{"formula": "YF3 (10-10)", "sg": "P-3c1, no. 165", "case": "outermost layer F, subsurface YF, F and F", "xc": "r2SCAN", "surface energy per unit area [J/m2]": 0.83}
{"formula": "NiPd2Zn3 (100)", "sg": "P4/mmm, no. 123", "case": "outermost layer a half-occupied layer of Zn, subsurface NiPd2", "xc": "r2SCAN", "surface energy per unit area [J/m2]": 1.74}
{"formula": "MnFe4B2P (001)", "sg": "I4/mcm, no. 140", "case": "outermost layer a half-occupied layer of P, subsurface 2 Fe", "xc": "r2SCAN", "surface energy per unit area [J/m2]": 1.96}
{"formula": "ordered Ga0.75Al0.25P (001)", "sg": "I-42m, no. 121", "case": "outermost layer a half-occupied layer of Ga, subsurface 2 P", "xc": "r2SCAN", "surface energy per unit area [J/m2]": 1.24}
{"formula": "Ga2GeTe (001)", "sg": "I-42d, no. 122", "case": "outermost layer a half-occupied layer of Ga, subsurface GeTe", "xc": "r2SCAN+rVV10", "surface energy per unit area [J/m2]": 0.92}
{"formula": "LaGaTiO5", "sg": "C2/c", "case": "(110) surface, ending in O over LaGaO", "xc": "r2SCAN", "surface energy per unit area [J/m2]": 1.08}
{"formula": "HfRu3Ga2 (11-20)", "sg": "P-3m1, no. 164", "case": "outermost layer HfRu3Ga2, subsurface HfRu3Ga2", "xc": "r2SCAN", "surface energy per unit area [J/m2]": 2.18}
{"formula": "NbVO5 (101)", "sg": "Pnma, no. 62", "case": "outermost layer a half-occupied layer of O, subsurface Nb", "xc": "r2SCAN", "surface energy per unit area [J/m2]": 0.77}
{"formula": "Ca2SnGe2 (201)", "sg": "P4/mbm, no. 127", "case": "outermost layer Ge, subsurface Ca", "xc": "r2SCAN", "surface energy per unit area [J/m2]": 0.65}
{"formula": "Nb2B3 (110)", "sg": "Cmcm, no. 63", "case": "outermost layer Nb, subsurface Nb and B", "xc": "r2SCAN", "surface energy per unit area [J/m2]": 3.65}
{"formula": "BaSrAuAs (110)", "sg": "F-43m, no. 216", "case": "outermost layer BaSrAuAs, subsurface BaSrAuAs", "xc": "r2SCAN+rVV10", "surface energy per unit area [J/m2]": 0.72}
{"formula": "Sc6SiTe5 (131)", "sg": "C2/m, no. 12", "case": "outermost layer Sc, subsurface Sc4SiTe5", "xc": "r2SCAN", "surface energy per unit area [J/m2]": 0.51}
{"formula": "LaIn2 (101)", "sg": "Imma, no. 74", "case": "outermost layer 2 In, subsurface La", "xc": "r2SCAN", "surface energy per unit area [J/m2]": 0.98}
{"formula": "Rb4P21I (010)", "sg": "Cmcm, no. 63", "case": "outermost layer a half-occupied layer of Rb, subsurface P", "xc": "r2SCAN+rVV10", "surface energy per unit area [J/m2]": 0.24}
{"formula": "Ba2Ni2ClF7 (100)", "sg": "P21/m, no. 11", "case": "outermost layer 2 F, subsurface 2 F and Ba", "xc": "r2SCAN+U", "surface energy per unit area [J/m2]": 0.42}
{"formula": "Y2AgSe (001)", "sg": "Cmcm, no. 63", "case": "outermost layer Y2AgSe, subsurface Y2AgSe", "xc": "r2SCAN", "surface energy per unit area [J/m2]": 1.06}
{"formula": "Na3NiH5 (110)", "sg": "Cmcm, no. 63", "case": "outermost layer H, subsurface Na", "xc": "r2SCAN", "surface energy per unit area [J/m2]": 0.39}
{"formula": "C14H6K2O18Tb2 (01-1)", "sg": "P-1, no. 2", "case": "outermost layer H (out of HO), subsurface a half-occupied layer of H, K, O, O (out of HO) and H", "xc": "r2SCAN+rVV10", "surface energy per unit area [J/m2]": 0.37}
{"formula": "GaCrTaO6", "sg": "P42nm", "case": "(110) surface, ending in 3 O over Ga2Cr2Ta2O6", "xc": "r2SCAN", "surface energy per unit area [J/m2]": 0.82}
{"formula": "V2O5 (001)", "sg": "Pnma, no. 62", "case": "outermost layer V, subsurface 2 O (out of VO2), O, V (out of VO2) and 2 O", "xc": "r2SCAN+rVV10", "surface energy per unit area [J/m2]": 0.33}
{"formula": "Ba2YCu2CoO7 (011)", "sg": "Pmmm, no. 47", "case": "outermost layer a half-occupied layer of O, subsurface CuO", "xc": "r2SCAN", "surface energy per unit area [J/m2]": 1.01}
{"formula": "LaP2 (010)", "sg": "Cc, no. 9", "case": "outermost layer La2P, subsurface 2 P", "xc": "r2SCAN", "surface energy per unit area [J/m2]": 0.90}
{"formula": "CoIn3 (100)", "sg": "P42/mnm, no. 136", "case": "outermost layer a half-occupied layer of In, subsurface CoIn2", "xc": "r2SCAN", "surface energy per unit area [J/m2]": 0.93}
{"formula": "BiSc6S4 (100)", "sg": "Cmcm, no. 63", "case": "outermost layer BiSc6S4, subsurface BiSc6S4", "xc": "r2SCAN", "surface energy per unit area [J/m2]": 1.14}